Simulation summary

DFT-r2SCAN predicts that rhombohedral NbIr₃Si₄ in #146 has a volume per atom of 14.4 Å3/atom. DFT-r2SCAN gives D022 HfAl₃ in #139 a volume per atom of 17.0 Å3/atom. vdW-DF-cx predicts that monoclinic AlB₂N₃ in #8 (uniaxial [100] strain of -1%) has a volume per atom of 8.6 Å3/atom. PET-OMAD-S (machine-learned potential) predicts that orthorhombic SrSnS₃ in #62 has a volume per atom of 23.3 Å3/atom.